Calculated properties

r2SCAN gives the (101) surface of Fe2PtPdNi2 [P4/mmm] (10.2 Å film) a work function Φ of 4.51 eV.

HSE06 gives a (001) film of PtPd3Ag2 (about 8 Å thick (on the ordered crystal's own axes), with Cd for the outermost Ag) a work function Φ of 4.37 eV.